DFT results

CI₄ (#15) (at 8 GPa) was studied in RS-DDH, where its calculated electronic band gap equals 1.12 eV.